{"formula": "bare SnO2(110) in the rutile structure", "case": "ordered monolayer of C6H6O (R-OH → RO* + H*, R = phenyl, H* on a surface anion)", "xc": "rev-vdW-DF2", "remark": "not checked against measurements; sensitive to the slab's thickness; a small difference, which magnifies errors", "energy change per molecule added on taking the packing density from 2.33 to 3.11 per nm² (negative if energy is released) [eV]": -1.3, "energy change per molecule added on taking the packing density from 3.11 to 4.66 per nm² (negative if energy is released) [eV]": -1.1}
{"formula": "pristine Ag(111)", "case": "ordered monolayer of the alkyne C20H38 (R-C≡CH → RCC* + ½ H2, R = octadecyl)", "xc": "BEEF-vdW on rev-vdW-DF2 geometries", "remark": "not checked against measurements; a small difference, which magnifies errors", "energy change per molecule added on taking the packing density from 3.97 to 4.63 per nm² (negative if energy is released) [eV]": -1.0, "energy change per molecule added on taking the packing density from 4.63 to 5.56 per nm² (negative if energy is released) [eV]": -0.8}